DFT results

Formula  Symmetry  Case  Method  Shortest B–B distance [Å]  Minimum B–Ru nearest-neighbor distance [Å]  Shortest Ru–Ru distance [Å]
Ru  P6_3/mmc  randomly placed interstitial B atoms, 3.1 per 100 lattice sites  PBEsol  2.70  1.99  2.49